Simulation summary

1. rhombohedral Ni3(O2)4 (space group R-3): r2SCAN+U magnetisation μ0M 0.12 T, spin polarization at EF 39 %
2. tetragonal Rb2KCrF6 (space group I4/m): r2SCAN+U magnetisation μ0M 0.21 T
3. Ca3MnN4 (space group Pnma): DFT-r2SCAN magnetisation μ0M 0.11 T, spin polarization at EF 100 %
4. spinel cobalt chromite: r2SCAN+U magnetisation μ0M 0.48 T; vs experimental value: saturation moment per atom = 0.0257 μB (spinel, 4 K)
5. triclinic La3Mo2O10 (space group P1): r2SCAN+U magnetisation μ0M 0.054 T